DFT results

Calculations on PdY (Cmcm) with DFT-r2SCAN yield a modulus of elasticity in shear of 28 GPa and an elastic modulus (E) of 77 GPa.
Calculations on Sc2Zr2O (Fd-3m) with r²SCAN+rVV10 yield a modulus of elasticity in shear of 36 GPa and an elastic modulus (E) of 97 GPa.
With DFT-r2SCAN, we obtain for LaO6SbSn (#149) a modulus of elasticity in shear of 58 GPa and an elastic modulus (E) of 153 GPa.
Calculations on LiMg4Pd4GeSb3 (Pmm2) with r²SCAN+rVV10 yield a modulus of elasticity in shear of 38 GPa and an elastic modulus (E) of 100 GPa.